{"formula": "W2Ni3IrCo2", "sg": "Pm, No. 6", "xc": "AM05", "remark": "doubtful: it includes the strain energy of another functional's geometry", "excess enthalpy over a mechanical mixture of Ama2 WIr2Co and Ama2 WNi2Co [meV per atom]": 1.799}
{"formula": "WNiIrCo", "sg": "Ama2", "xc": "AM05", "remark": "doubtful: it includes the strain energy of another functional's geometry", "excess enthalpy over a mechanical mixture of Ama2 WIr2Co and Ama2 WNi2Co [meV per atom]": 21.36}